{"compound": "Na2YScSe4", "space_group": "P2/m, monoclinic", "system": "substitutional sulfur impurity at the selenium site (next to 3 Na, 2 Sc and 1 Y), doped with 12.5% sulfur", "method": "vdW-DF3-opt1", "calculated widest DOS gap near the Fermi level E_F [eV]": 1.521, "calculated E_LUMO − E_HOMO [eV]": 1.521}
{"compound": "LuBiO4", "space_group": "P2/c, monoclinic", "system": "(001) surface plane, 8.1 Å thick", "method": "HISS", "calculated minimum direct energy gap [eV]": 3.196}
{"compound": "YScAs", "space_group": "P4/nmm", "method": "HISS", "D(E) averaged from about 0.2 eV below to about 0.2 eV above E_F [states/eV per atom]": 0.534}
{"compound": "Na2PdH6", "space_group": "Fm-3m, cubic", "system": "(111) surface plane, 4.2 Å thick", "method": "hybrid DFT (HSE06)", "surface energy [J/m^2]": 0.17}
{"compound": "FeNiAu2", "space_group": "P4mm", "system": "Ag substituting for Ni, 1 in 8", "method": "DFT (PBEsol)", "unit-cell parameter a [Å]": 2.764, "unit-cell edge length c [Å]": 7.469, "average distance from the dopant site to its 12 nearest neighbors [Å]": 2.723, "volume change per atom [%]": 1.516}
{"compound": "Co4P4Te3Se", "space_group": "Pc", "method": "hybrid DFT (HSE06)", "calculated bandgap energy [eV]": 1.05}
{"compound": "TaNb4", "space_group": "I4/m", "method": "DFT (r2SCAN)", "cell volume per atom [Å^3/atom]": 18.0}
{"compound": "Ti5Te4", "space_group": "I4/m, tetragonal", "system": "substitutional chromium impurity at the titanium site (12-fold site), site fraction 1/15", "method": "SOGGA", "D(E) averaged from about 0.4 eV below to about 0.4 eV above E_F [states/eV per atom]": 0.863}
{"compound": "hexagonal BaFeO3", "system": "substitutional chlorine impurity at the oxygen site (site 2 of 2), site fraction 1/18", "method": "DFT (r2SCAN)", "unit-cell parameter a [Å]": 5.694, "unit-cell edge length c [Å]": 13.88, "average distance from the dopant site to its 2 nearest neighbors [Å]": 2.335, "volume change per atom [%]": 4.425}
{"compound": "TaW4Si10", "space_group": "I4/mmm, tetragonal", "system": "substitutional rhenium impurity at the tungsten site (site 1 of 2), doped with 25% rhenium", "method": "DFT (r2SCAN)", "D(E) averaged from about 0.4 eV below to about 0.4 eV above E_F [states/eV per atom]": 0.203}
{"compound": "MoPd4", "space_group": "I4/m, tetragonal", "method": "HISS", "D(E) averaged from about 0.4 eV below to about 0.4 eV above E_F [states/eV per atom]": 0.533}
{"compound": "Ba2VS4", "space_group": "I4/mmm, tetragonal", "system": "substitutional indium impurity at the vanadium site, site fraction 1/5", "method": "DFT (r2SCAN)", "unit-cell parameter a [Å]": 4.736, "unit-cell edge length c [Å]": 15.86, "average distance from the dopant site to its 6 nearest neighbors [Å]": 2.565, "volume change per atom [%]": 3.058}
{"compound": "C15 TiCo2", "space_group": "Fd-3m, cubic", "system": "substitutional gallium impurity at the cobalt site, doped with 6.25% gallium", "method": "DFT (r2SCAN)", "unit-cell parameter a [Å]": 6.611, "average distance from the dopant site to its 6 nearest neighbors [Å]": 2.366, "volume change per atom [%]": 1.502}
{"compound": "Ta4Mo4Si4BC11", "space_group": "P3m1, trigonal", "method": "WC", "D(E) averaged from about 0.4 eV below to about 0.4 eV above E_F [states/eV per atom]": 0.443}
{"compound": "Sr4Te3", "space_group": "R-3m, rhombohedral", "system": "neutral strontium-site vacancy (6-fold site), 28 atoms/cell", "method": "DFT (r2SCAN)", "mean outward displacement of first-shell atoms from the defect site [Å]": 0.053, "greatest distance moved by any host atom [Å]": 0.216}
{"compound": "PtNi3Al4", "space_group": "I4/mmm, tetragonal", "method": "r2SCAN+rVV10", "D(E) averaged from about 0.4 eV below to about 0.4 eV above E_F [states/eV per atom]": 0.423}